Computed values

SrZn2(AsO4)2 (space group P21/c), Zn vacancy, site 4e at 0.43 0.07 0.72 by r²SCAN with HSE06 band edges (remark: further charges may be stable) → number of unpaired electrons per defect of charge +2 0.00, number of unpaired electrons per defect of charge 0 0.00, number of unpaired electrons per defect of charge -1 1, number of unpaired electrons per defect of charge -2 0.00
S4SnSr2 (space group Ama2, no. 40), Sn vacancy by r²SCAN+rVV10 with HSE06 band edges (remark: further charges may be stable) → number of unpaired electrons per defect of charge +3 1, number of unpaired electrons per defect of charge +2 0.00, number of unpaired electrons per defect of charge 0 0.00, number of unpaired electrons per defect of charge -2 0.00, number of unpaired electrons per defect of charge -3 1, number of unpaired electrons per defect of charge -4 0.00
AuInZr (space group F-43m, no. 216), In vacancy by r²SCAN with HSE06 band edges → number of unpaired electrons per defect of charge +2 1, number of unpaired electrons per defect of charge 0 3, number of unpaired electrons per defect of charge -1 2
Mg2SiSe4 (space group Pnma), Eu on Mg's site, site 4c at 0.23 0.25 0.49 by r²SCAN with HSE06 band edges → number of unpaired electrons per defect of charge +1 6, number of unpaired electrons per defect of charge 0 7
half-Heusler NbRuSb (space group F-43m), Sb vacancy by r²SCAN with HSE06 band edges → number of unpaired electrons per defect of charge +1 0.00, number of unpaired electrons per defect of charge 0 1
ordered BaSe0.8S0.2 (space group Immm, no. 71), S vacancy by r²SCAN+rVV10 with HSE06 band edges (remark: further charges may be stable) → number of unpaired electrons per defect of charge +2 0.00, number of unpaired electrons per defect of charge +1 1, number of unpaired electrons per defect of charge 0 0.00
bridgmanite (MgO3Si) (space group Pnma, no. 62), N dopant on an O site, site 8d at 0.2 0.55 0.7 by r²SCAN with HSE06 band edges → number of unpaired electrons per defect of charge +1 2, number of unpaired electrons per defect of charge 0 1, number of unpaired electrons per defect of charge -1 0.00
As3Ga5Se3 (space group Pmm2, no. 25), Si dopant on a Ga site, site 2g at 0 0.34 0.01 by r²SCAN+rVV10 with HSE06 band edges → number of unpaired electrons per defect of charge +1 0.00, number of unpaired electrons per defect of charge 0 1